Task: estimate the DFT (PBEsol) result for a 3-atom Sn cluster on Si(111), with one CH3 on each top Si atom (unreacted with the surface) (remark: the same calculation in r2SCAN+rVV10 missed its lab check; may include a change of the surface itself).
Answer: energy of the heaped or upright form less the flat-lying form -0.01 eV

Task: estimate the RPBE result for a 3-atom Ag cluster on the bare RuAl(110) surface (unreacted with the surface) (remark: the same calculation in r2SCAN+rVV10 missed its lab check).
Answer: energy of the heaped or upright form less the flat-lying form 0.77 eV

Q: What does DFT (PBEsol) give for Mg5 cluster on Ag(111) (unreacted with the surface) (remark: the same calculation in r2SCAN+rVV10 missed its lab check)?
A: The energy of the heaped or upright form less the flat-lying form is 0.44 eV.

Q: What does RPBE give for an adsorbed niobium cluster of 4 atoms on clean distorted cubic TaN(100) (unreacted with the surface) (remark: the same calculation in r2SCAN+rVV10 missed its lab check; rests on an intact structure that is metastable against reacting with the surface; a soft, vacancy-free slab, unlike the real crystal)?
A: The energy of the heaped or upright form less the flat-lying form is 2.38 eV.